According to rVV10, SrBi2O4 (C2/m, monoclinic) (+1.5% biaxial strain parallel to (100), zero out-of-plane strain) has a ΔE vs. the undeformed cell of 2.459 meV atom⁻¹ and a mean in-plane stress (negative in compression) of 1.372 GPa.
At the r²SCAN level, Ti4Zn (I4/mmm) (+1.2% biaxial strain in the (100) plane) shows a lowest zone-centre optic mode frequency (negative when imaginary) of 118.8 cm^-1.
At the r²SCAN level, DyTi2Co2 (Fmmm, orthorhombic) (remark: doubtful: the cell isn't fully relaxed) shows an electronic density of states near the Fermi level (within about 0.4 eV) of 1.317 states/eV per atom, a spin polarization near the Fermi level of -43.18 % and a maximum spin magnetic moment on a single atom of 4.864 μB.
According to r²SCAN, LaFe2In2B (P4/mmm, tetragonal) has an electronic density of states near the Fermi level (within about 0.2 eV) of 0.591 states/eV per atom.